With r2SCAN meta-GGA, we obtain for orthorhombic Ga<sub>2</sub>InMg [Cmcm] a mean Bader basin volume (Mg) of 7.8 Å³, a mean Bader basin volume (In) of 24.4 Å³ and a mean Bader basin volume (Ga) of 25.9 Å³.
Calculations on monoclinic Mg<sub>2</sub>Sr<sub>6</sub>Ba [C2/m] with r2SCAN meta-GGA yield an elastic constant (C44) of 11.8 GPa, an elastic constant (C55) of 6.1 GPa, an elastic constant (C66) of 11.0 GPa, an elastic constant (C15) of -2.7 GPa, an elastic constant (C25) of 0.7 GPa and an elastic constant (C35) of 2.3 GPa.
Calculations on triclinic C<sub>16</sub>H<sub>26</sub>FeSe<sub>2</sub>Si<sub>2</sub> [P-1] with r2SCAN meta-GGA yield a r2SCAN gap without the coupling of 3.23 eV.
Calculations on monoclinic barium molybdate(VI) [C2/m] with r2SCAN meta-GGA yield a mean Bader charge (Ba) of 1.69 e, a mean Bader charge (Mo) of 2.67 e and a mean Bader charge (O) of -1.09 e.
Calculations on tetragonal Fe<sub>2</sub>BaP<sub>4</sub> [I4/mmm] with r2SCAN meta-GGA yield a volume of 17.8 Å³/atom.
With r2SCAN meta-GGA, we obtain for orthorhombic CoIr<sub>2</sub>Si [Cmcm] a states at Fermi level with spin-orbit coupling of 0.55 per eV per atom and a cohesive energy with spin-orbit coupling of 5.81 eV/atom.
With r2SCAN+U, we obtain for monoclinic Mn<sub>3</sub>Tl<sub>2</sub>F<sub>8</sub> [C2/m] an electron density of states mass of 0.50 m_e, an effective density of conduction states at 300 K of 8.8e+18 per cm³, a distance to the next conduction band of its spin of 0.58 eV, a distance to the conduction bottom of the other spin of 0.15 eV, a hole mass of 6.3 m_e and a hole density of states mass of 5.5 m_e.
With r2SCAN meta-GGA, we obtain for Ni3RuGa4 [P4/mmm] a volume of 12.4 Å³/atom.
Calculations on orthorhombic iron thiosilicate [Pnma] with r2SCAN meta-GGA yield an electron density of states mass of 2.2 m_e, an effective density of conduction states at 300 K of 8.4e+19 per cm³, a distance to the next conduction band of its spin of 0.22 eV, a hole mass of 7.8 m_e, a hole density of states mass of 7.8 m_e and an effective density of valence states at 300 K of 5.4e+20 per cm³.
Calculations on orthorhombic IrNi<sub>14</sub>Cr [Amm2] with r2SCAN meta-GGA yield a states at the Fermi level per eV per atom of its element (Cr 3d) of 1.16, a states at the Fermi level per eV per atom of its element (Ni 3d) of 1.03 and a states at the Fermi level per eV per atom of its element (Ir 5d) of 0.78.
Calculations on orthorhombic C<sub>5</sub>H<sub>8</sub>N<sub>2</sub>O<sub>2</sub> [Pnma] with r2SCAN+rVV10 yield a hole mass (along b) of 1.8 m_e, a hole mass (along a) of 3.5 m_e and a hole mass (along c) of 36 m_e.
Calculations on monoclinic PaSrK<sub>2</sub>S<sub>4</sub> [P2/m] with r2SCAN+rVV10 shifted to the HSE06 gap yield a calculated onset above band gap of 0.19 eV, an onset of direct absorption at 10 per μm of 4.86 eV, a direct absorption at 589 nm of 0.00 per μm and an efficiency of an ideal solar cell 0.5 μm thick by direct absorption of 13.7 %.